Calculated properties

Compound; Space group; Method; Mean Bader effective charge QB of Zr [e]; Mean Bader effective charge QB of Ru [e]; Mean Bader effective charge QB of Cu [e]
Cu2RuZr3; P-3m1; r²SCAN; 1.39; -2.02; -1.08